Simulation summary

Q: What does DFT (r2SCAN) give for KLiO in Cmce, orthorhombic?
A: The shear modulus of elasticity is 15 GPa and the tensile modulus is 40 GPa.

Task: estimate the DFT (r2SCAN) result for Co2OsSi4 in I4_1/a, tetragonal.
Answer: formation energy -0.34 eV per atom

Task: estimate the linear response in r²SCAN result for Ra4Pb3Sn in Pmm2, orthorhombic.
Answer: electron-phonon coupling constant λ (r2SCAN) 0.20

Q: What does DFT (r2SCAN) give for ZnGaPS in Pmm2?
A: The average volume per atom is 20.1 Å³ per atom.